Calculated properties

## F6 La1 Na1 Sr1(10-10) surface (P3)
r²SCAN results
remark: may be polar
surface energy: 0.74 J/m²

## hexagonal palladium monotelluride(10-11) surface
r2SCAN+rVV10 results
surface energy: 0.63 J/m²

## Ag1 Bi1 Pd3(10-3) surface (P2_1/m)
r2SCAN+rVV10 results
surface energy: 1.27 J/m²

## Re2 V13(11-2) surface (P-1)
r²SCAN results
surface energy: 2.77 J/m²